DFT results

[SCAN] AuCo4Al5 in Cm: magnetic moment = 0.38 μB per atom